Simulation summary

Compound  Space group  Case  Functional  Result
zirconium titanium vanadium selenide ZrTiVSe$_{6}$  Cm  -  HSE06+D3(BJ)  electronic density of states near the Fermi level (within about 0.4 eV) 0.215 states/eV per atom; DOS spin polarization near E$_{F}$ 29.09 %; largest local spin magnetic moment μ$_{spin}$ 1.693 μB; enthalpy of mixing ΔH$_{mix}$ from the C2/m end members Ti$_{2}$VSe$_{6}$ and Zr$_{2}$VSe$_{6}$ 11.40 meV/atom
intermetallic FeCo$_{2}$Ga  Fm-3m  niobium substitutional on gallium (NbGa), 1 out of 8  DFT (LDA)  electronic density of states near the Fermi level (within about 0.4 eV) 0.871 states/eV per atom; DOS spin polarization near E$_{F}$ -46.85 %; total spin moment per cell 40.38 μB; largest local spin magnetic moment μ$_{spin}$ 2.742 μB